Computed values

Task: estimate the LAK result for HfZrTiPtAu₂Al₃ [Pm] (remark: doubtful: it includes the strain energy of another functional's geometry).
Answer: enthalpy of mixing ΔH_mix from the Amm2 end members HfZr₂PtAu₂Al₃ and HfTi₂PtAu₂Al₃ 1.157 meV/atom